1. Pd6Au2Ga [P42/mnm]: r²SCAN volume 15.4 Å³ per atom
2. Ti2MoSn [Cmcm]: r²SCAN volume 17.1 Å³ per atom